Computed values

crystal  space group  theory  remark  energy of formation [eV/atom]
In5Ga2Sb7  No. 160  GGA-PBEsol  -  -0.07
NbWMo2S8  No. 187  optB88-vdW  doubtful: it includes the strain energy of another functional's geometry  -1.14
FeMnNi2  No. 216  MACE-MPA-0 (machine-learned potential)  not the ground state  0.06
ordered In0.5GaAl0.5O3  No. 8  PBE+D3(BJ)  doubtful: it includes the strain energy of another functional's geometry  -1.98